Calculated properties

hexagonal gallium mononitride, Zn<sub>Ga</sub>–Zn<sub>Ga</sub> center, charge 0, spin 1, about Cs symmetry, nucleus: Ga with 4 N at 1.92 to 1.96 Å, 3.83 Å from the atom with the most spin by HSE06 (remark: probably depends on the cell's size; the isotropic part lacks core polarization) → gallium-69 hyperfine parameter along the principal axis of weakest coupling -37.0 MHz, intermediate-magnitude principal value of the ⁶⁹Ga hyperfine tensor -39.1 MHz, principal value of A(⁶⁹Ga) with the greatest magnitude -40.4 MHz
zinc blende gallium monoarsenide, O<sub>As</sub>–Ga<sub>As</sub> center, charge 0, spin 1/2, about C1 symmetry, nucleus: Ga with 3 As at 2.44 to 2.49 Å and 1 Ga at 2.50 Å, 2.5 Å from the atom with the most spin by HSE06 (remark: the isotropic part lacks core polarization) → gallium-69 hyperfine parameter along the principal axis of weakest coupling 406 MHz, intermediate-magnitude principal value of the ⁶⁹Ga hyperfine tensor 409 MHz, principal value of A(⁶⁹Ga) with the greatest magnitude 588 MHz
beta-gallia (#12), Be<sub>Ga</sub>–Al<sub>Ga</sub> center, charge 0, spin 1/2, on the Ga site with 4 O at a mean 1.84 Å and the Ga site with 6 O at a mean 2.00 Å, about C1 symmetry, nucleus: Ga with 6 O at 1.94 to 2.09 Å, 4.2 Å from the atom with the most spin by HSE06 (remark: the isotropic part lacks core polarization) → gallium-69 hyperfine parameter along the principal axis of weakest coupling -2.73 MHz, intermediate-magnitude principal value of the ⁶⁹Ga hyperfine tensor -3.32 MHz, principal value of A(⁶⁹Ga) with the greatest magnitude -3.50 MHz
zinc blende gallium monophosphide (#216), O<sub>P</sub>–Mg<sub>Ga</sub> center, charge -1, spin 1/2, about Cs symmetry, nucleus: Ga with 4 P at 2.36 to 2.37 Å, 3.9 Å from the atom with the most spin by HSE06 (remark: the isotropic part lacks core polarization) → gallium-69 hyperfine parameter along the principal axis of weakest coupling 91.5 MHz, intermediate-magnitude principal value of the ⁶⁹Ga hyperfine tensor 93.3 MHz, principal value of A(⁶⁹Ga) with the greatest magnitude 106 MHz